Computed values

Crystal & Space group & System & Method & Remark & Result \\
\hline
alpha-quartz SiO2 & P3221 & P on Si's site next to interstitial H, net spin 1 μB at charge +1 and 0 μB at charge 0, in a metastable form at charge +1 & HSE06 & one charge is never the lowest (negative U) & (+1/0) donor level above the valence band 2.52 eV; (+1/0) donor level below the conduction band 5.30 eV \\
Ge$_{4}$SeS$_{3}$ & P$\bar{1}$ & point defect N$_{Se}$, ordered phase of the alloy & r2SCAN+rVV10 with HSE06 band edges + a polaron self-interaction correction & may be too deep; this method missed its lab check & (0/−1) acceptor level above the valence band 0.20 eV; (0/−1) acceptor level below the conduction band 1.42 eV \\